First-principles data

At the BLYP level, cubic perovskite CsCdF3 in Pm-3m shows a heat of formation of -2.64 eV/atom.